Simulation summary

bare (100)-oriented silicon surface with asymmetric dimers in a primitive (2×2) pattern, surface Si atom (bonded to 3 Si, and to Cl of the adsorbate; 0.3 Å below the adsorbate-free surface's top heavy atom) beside the adsorbed product of the step SiCl3* → SiCl2* + Cl* (earlier: Si2Cl6 dissociates at its bond to SiCl3; SiCl3 = trichlorosilyl), surface coverage 0.85 nm⁻² by r2SCAN+rVV10 (remark: the product may have lower forms) => shortest bond length Si-Si 2.35 Å, longest bond length Si-Si 2.40 Å, bond length Si-Cl (to the adsorbate) 2.08 Å